gaseous BPhCl2, name: dichloro(phenyl)borane by binary-encounter-Bethe (BEB) theory on Hartree-Fock orbitals with an ωB97M-V threshold (remark: not checked against measurements) -> electron kinetic energy at the ionisation cross-section peak (E_peak) 74 eV
the aqueous cleavage of the Si-O bond of SiF3-OAl(OH)2(H2O) (a cluster model of a silicate of Al) by HF, 3 further explicit waters, etchant at 1 mol/L, associative path by ωB97M-V/SMD//B3LYP-D4 (remark: this method missed its lab check; includes the metal's uptake of water; the metal may hold too few waters; forms with a further bridge, which can be much lower, were left out) -> ΔEel(separated reactants → reactant complex) -70.4 kJ mol⁻¹, electronic energy change from the separated reactants to the first transition state (forming the Si-F bond) -80.3 kJ mol⁻¹, electronic energy of formation of the first intermediate (adduct) from the isolated reactants -103.9 kJ mol⁻¹, electronic energy of TS2 (H transfer) relative to the separated reactants -64.0 kJ mol⁻¹, electronic energy of the second reaction intermediate (adduct) measured from the reactants at infinite separation -78.3 kJ mol⁻¹, third-transition-state electronic energy ΔE measured from the isolated reactants (Si–O bond making) -72.1 kJ mol⁻¹
IrSi (No. 62), tungsten diffusion via vacancies, replacing iridium, paired with an iridium vacancy, b the shortest and c the longest axis by optB86b-vdW on r2SCAN geometries (remark: not checked against measurements) -> solute–vacancy binding enthalpy at 0 K (positive when the pair is bound) 0.10 eV
fivefold site of CrF3(01-12), reaction Cr* + 3 F* + CH4(g) → Cr vacancy + CrF2(CH3)(g) + HF(g) at a top Cr atom (originally bonded to 5 F), cell area 1.27 nm² by RPBE//r2SCAN+rVV10 (remark: r2SCAN+rVV10 missed its lab check on which materials etch; includes a rearrangement of the surface; its electronic state is in doubt) -> overall reaction energy, normalized per atom removed 4.61 eV
amorphous mixed oxide of indium, gallium and zinc in the atomic proportions 1:3:6, O atom (bonded to 1 In, 1 Ga and 2 Zn; 2.90 Å from the defect) at an O vacancy holding one H (charge +1; as H on metal; the missing O was bonded to 1 Ga and 3 Zn; nearest metals Ga at 1.7 Å, Zn at 2.0 Å, Zn at 2.1 Å, Zn at 2.6 Å and Zn at 3.4 Å) by HSE06 on r2SCAN geometries (remark: such values missed their lab check; a learned potential made the glass) -> ¹⁷O QCC (C_Q) -3.07 MHz
reaction Ir(hfac)(CO)2* → Ir(hfac)(CO)* + CO* on Ir(211) precovered with 7.7 NH per nm², 1.82 nm² cell, hfac: hexafluoroacetylacetonate by r2SCAN+rVV10//rev-vdW-DF2 (remark: the same calculation in rev-vdW-DF2 missed its lab check on clean surfaces' barriers; it binds differently on the clean surface; the top lies below the separated reactants or products) -> ΔΔE_TS (covered − clean, each vs. gas phase) 2.79 eV
rock salt-type AlN:In,Lu (4.17% In, 4.17% Lu, relative to all cations), zero stress, one Al44In2Lu2N48 special quasirandom structure (SQS) by r2SCAN+rVV10 -> unit-cell volume per cation site 17.31 Å3
bare GaN(10-10), band of the symmetric Si-C stretch of CH3 bonded to Si (one mode per cell) at the reacting site after the step SiMe3(NMe2) → SiMe3* + NMe2*, 1.0 nm² cell by rev-vdW-DF2 (remark: not checked against measurements; the product may have lower forms) -> per-cell infrared absorption intensity for light polarized normal to the surface 4.6 km/mol
Ru(0001), with a quarter layer of O in hcp hollows (2×2), band of the rock of CH3 bonded to Ru (the higher in wavenumber of 2 such; one mode per cell) at the reacting site after the step InMe3 → InMe2* + Me*, simulation cell of 1.0 nm² by rev-vdW-DF2 (remark: not checked against measurements; the product may have lower forms) -> per-cell infrared absorption intensity for light polarized normal to the surface 0.0 km/mol
ZnO (No. 186), WZ structure, constant hydrostatic P = 4 GPa, tension ∥ [0001], other σij relaxed, σ and ε referenced to the hydrostatic state at P by r2SCAN meta-GGA -> deformation enthalpy at 1% elongation 0.6 meV atom⁻¹, deformation enthalpy at 2.5% elongation 3.3 meV atom⁻¹, deformation enthalpy at 5% elongation 13.7 meV atom⁻¹, deformation enthalpy at 7.5% elongation 32.0 meV atom⁻¹, deformation enthalpy at 10% elongation 58.8 meV atom⁻¹, deformation enthalpy at 12.5% elongation 94.2 meV atom⁻¹
an extra N atom in amorphous Ta75Si25, in one cell, at the highest saddle of the easiest endless path, with nearby atoms Si 1.82, Ta 2.12, Ta 2.14, Ta 2.36, Ta 2.44, Ta 2.65 Å away, without zero-point energy by RPBE on rescaled r2SCAN geometries (remark: not checked against measurements; for H in metallic glasses such barriers are mostly above the measured ones; a learned potential made the glass) -> activation energy of permeability (per atom, from N2 gas) -0.01 eV
H_i close to the Ge(001)–SiO2 boundary, amorphous SiO2 layer, 1.0 Å away from interface 2, bonded to 1 oxygen atom(s) when the charge is +1 and 1 when it is -1 by HISS (remark: one site in one model; the H stays a proton, with its electrons on the stack's own atoms; the same calculation in HSE06 missed its lab check) -> thermodynamic charge-state transition energy (+1/0) from the top of the germanium valence band 0.57 eV
RuTi (No. 221), silver diffusion via vacancies, substituting for Ru, as a complex with a vacant Ru site by RPBE on r2SCAN geometries (remark: not checked against measurements; an upper bound; activation energies built on it missed their lab check) -> migration energy for three-dimensional diffusion 3.64 eV, highest saddle-point energy for solute jumps, relative to the most stable solute–vacancy pair 3.08 eV
gas-phase ligand-exchange reaction Ir(acac)(1,5-cod) + BCl3 → Ir(1,5-cod)Cl + BCl2OC(CH3)(CHC(CH3)(O)), acac: acetylacetonate, cod: 1,5-cyclooctadiene by ωB97X-D3(BJ) -> Ir–O bond distance (reacting bond, first reactant) 2.06 Å, Ir-O Mayer BO (reacting bond, reactant 1) 0.87, Hirshfeld partial charge on the Ir atom of the first reactant 0.20 e, R_B–Cl (reacting bond in reactant 2) 1.74 Å, Mayer bond order of the second reactant's reacting boron–chlorine bond 1.33, Hirshfeld atomic charge q(B) in the second reactant 0.16 e
Mg3CdTe4 (P-43m), interstitial Mo, an ordered alloy by DD-RSH-CAM (remark: a lower state may be missing; a further charge may be stable; this method missed its lab check) -> maximum stable charge state 3 e
Si (No. 227), interstitial Be at the 90° Shockley partial, Burgers vector 1/6⟨112⟩, line along ⟨110⟩, glide plane (111), core structure: glide set, with the double-period reconstruction, one defect per 15.4 Å of line by HSE06 on r2SCAN geometries (remark: the same calculation in r2SCAN missed its lab check) -> binding energy to the dislocation (positive = attractive) at a Fermi level 0.09 eV above the VBM 0.56 eV, binding energy to the dislocation (positive = attractive) at a Fermi level 0.97 eV above the VBM 0.98 eV
InGaZnO4 (amorphous, low density, 4.75 g/cm³), H atom (of a hydroxyl; nearest O at 0.966 and 3.04 Å; its O has Zn at 1.98 Å (which has 4 O), Zn at 2.10 Å (3 O), In at 2.54 Å (6 O)) at interstitial H (charge -1; as a hydroxyl; nearest metals Zn at 2.6 Å, Zn at 2.7 Å, In at 3.0 Å, Ga at 3.5 Å and In at 3.8 Å) by LAK on r2SCAN geometries (remark: such values missed their lab check, which had only other elements; a learned potential made the glass; the structure isn't a minimum in HSE06; metals trap two of the electrons, and in HSE06 such forms are almost never as stable as charge +1; includes a lasting rearrangement of the glass) -> C_Q (e²qQ/h) of ²H 0.305 MHz, asymmetry ηQ of the quadrupole coupling tensor 0.02
Si2H6 adsorbed on Co/Si-terminated CoSi(100) precovered with 3.2 Me-amd per nm², 1.56 nm² cell, Me-amd: N,N'-dimethylacetamidinate by rev-vdW-DF2 (remark: this method missed its lab check on clean surfaces; it may split as it lands; an adsorbed state may be short-lived; the layer has a lower arrangement that the search missed; the clean surface's cell may differ in width) -> shift in adsorption energy vs. the clean surface (positive if weaker) 1.29 eV
TiN (No. 225), osmium interstitial defect (Os_i) by RPBE on r2SCAN geometries (remark: not checked against measurements) -> Os defect formation energy (reference: elemental bulk Os) 10.27 eV
CH2C(CH2)NH2* → CH2C(CH2)NH* + H* on the Ni/Si-terminated NiSi(010) surface (lattice parameters b < a < c) by r2SCAN+rVV10//rev-vdW-DF2 (remark: not checked against measurements) -> ΔE_rxn (species adsorbed separately) -0.46 eV
a Si dangling bond (backed by three Si) with P in place of the Si near the interface of Si2N2O on Si(001), 1.0 Å into the Si from interface 2 by r2SCAN meta-GGA (remark: one site in one model; not checked against measurements) -> passivation reaction energy (negative if exothermic) exchanging atoms with black P and Si (Fermi level at mid-gap of Si) -1.20 eV
amorphous mixed oxide of indium, gallium and zinc in the atomic proportions 2:1:2, 10 non-hydroxyl O atoms (those within 4 Å of the defect) at interstitial H (charge -1; as a hydroxyl; nearest metals Zn at 2.4 Å, In at 2.5 Å, Zn at 2.6 Å, Zn at 3.0 Å and In at 3.0 Å) by r2SCAN meta-GGA (remark: not checked against measurements; a learned potential made the glass; it may ionize in a larger cell; metals trap two of the electrons, and in HSE06 such forms are almost never as stable as charge +1; includes a lasting rearrangement of the glass; without the cell's charged background, about 0.2 eV higher per unit of positive charge) -> average initial-state O 1s core-level binding energy shift relative to the same atoms in the defect-free structure 0.01 eV
the reaction Al(N(CH3)2)3* + ZrCpCl3* → Al(N(CH3)2)3Cl* + ZrCpCl2* on Al-terminated D023-ZrAl3(110) by optB88-vdW//rev-vdW-DF2 (remark: the same calculation in rev-vdW-DF2 missed its lab check) -> energy barrier measured from the isolated adsorbed reactants 1.10 eV
(101)-oriented α-cristobalite SiO2 with surface concentrations of 2.4 × 10¹⁴ OSi(CH3)3/cm² and 2.4 × 10¹⁴ OH/cm², C atom (in C5H5F3O2; bonded to H and 2 C) of reacted trifluoroacetylacetone (enol) (turned into C6H8F3O2 (with CH3 from the slab, on Si)), surface concentration Γ = 0.61 nm⁻² by r2SCAN ΔSCF on r2SCAN+rVV10 geometries (remark: its lab check passed, but had no case like this; one of several forms of this termination; other products may be lower) -> C 1s BE (vs. E_vac of the adsorbate-free surface, one-point calibration to experiment) 288.98 eV
GaP, gallium on the phosphorus site (Ga_P), charge 0, spin 1, about C3v symmetry, nucleus: Ga with 4 P at 2.35 to 2.36 Å, 6.05 Å from the atom with the most spin, mean of 3 alike by r2SCAN on HSE06 geometries (remark: the ground state is unsure; the isotropic part lacks core polarization; in a test radical the isotropic part was over 25% off the all-electron value) -> isotropic hyperfine parameter a(⁶⁹Ga) 11.6 MHz, axial hyperfine coupling constant b of ⁶⁹Ga (with A∥ = a + 2b) 1.86 MHz
gaseous ZnEtI, name: ethyliodozinc by binary-encounter-Bethe (BEB) theory on Hartree-Fock orbitals with an ωB97M-V threshold (remark: this method missed its lab check) -> peak electron-impact TICS 13.6 Å²
monoclinic ZrO2 (No. 14), silicon-magnesium pair (Si_Zr–Mg_Zr), defect charge -2, C1 point symmetry by r2SCAN meta-GGA (remark: the structure may be metastable in r2SCAN) -> mean separation of the defect's silicon atom from 3 neighbouring oxygen atoms 1.639 Å, total spin moment m_spin 0 μB
amorphous In-Ga-Zn oxide (In:Ga:Zn = 4:1:1), In atom (bonded to 4 O at 2.05 to 2.11 Å), defect-free, quenched sample 7 by LAK on r2SCAN geometries (remark: such values missed their lab check, which had only other elements; a learned potential made the glass) -> ¹¹⁵In quadrupolar coupling constant C_Q -215 MHz
sinoite (Si2N2O), oxygen on the nitrogen site (O_N), spin state with total moment 0 μB for defect charge -1 and 1 μB for defect charge -2, metastable form of the defect at charge -2 by DD-r2SCAN (remark: one charge is never the lowest (negative U)) -> (-/2-) thermodynamic transition level above the valence band edge 7.65 eV, (-/2-) thermodynamic transition level below the conduction band edge 0.40 eV
cubic Y2O3, oxygen self-interstitial (O_i), total spin moment of 0 μB in the +2 charge state and 1 μB in the +1 charge state by r2SCAN meta-GGA (remark: one vibration describes it poorly; one charge would lose its carrier to a band; such values missed their lab check) -> effective phonon energy ħΩ in charge state +2, along the +2/+1 configuration coordinate 49 meV, Huang–Rhys S of the final charge state +1 after a vertical transition at the geometry of charge state +2 85, effective phonon energy ħΩ in charge state +1, along the +2/+1 configuration coordinate 43 meV
Zr (P63/mmc), V on Zr's site by r2SCAN meta-GGA (remark: not checked against measurements) -> V defect formation energy (reference: elemental bulk V) 0.80 eV
pristine (110) surface of rutile TiO2, ordered monolayer of the thiol C11H24S (R-SH → RS* + H*, R = undecyl, H* on a surface anion), 2.61 × 10¹⁴ molecules/cm², 1 per cell by r2SCAN+rVV10 on rev-vdW-DF2 geometries (remark: this kind of calculation missed its lab check; sensitive to the slab's thickness; such changes were mostly too negative) -> Φ_coated − Φ_uncoated (step in E_vac at zero band bending) -0.63 eV